gaseous AuO, name: gold monoxide | B2GP-PLYP-D3(BJ)//ωB97X-D3(BJ) (remark: not checked against measurements) | vertical ionization energy 10.01 eV | adiabatic ionization energy 10.02 eV | vertical electron affinity 2.53 eV | adiabatic electron affinity 2.57 eV | anion vertical detachment energy 2.54 eV
C (Fd-3m), interstitial Fe, charge -2 | HSE06 (remark: from a small supercell, whose images affect the defect strongly) | distance from Fe to C (the nearest C) 1.67 Å | stretching force constant between Fe and C (the nearest C) 38.9 eV/Å² | distance from Fe to C (the 2nd to 4th nearest C) 1.78 Å | stretching force constant between Fe and C (the 2nd to 4th nearest C) 23.5 eV/Å² | distance from Fe to C (the 5th to 6th nearest C) 1.83 Å | stretching force constant between Fe and C (the 5th to 6th nearest C) 21.0 eV/Å²